DFT results

At the rev-vdW-DF2 level, TiSn2S2Te3Se (space group Cm) shows a ΔEf of -0.5 eV/atom.
At the HSE03 level, monoclinic Cu2CdGeS3Se(010) surface (space group Cm, no. 8) (3.9 Å slab) shows a computed electronic band gap of 2.6 eV.